{"formula": "WMoIrAg", "sg": "Pmm2", "case": "(010) surface, 15.7 Å film", "xc": "HSE06", "electron work function [eV]": 4.92}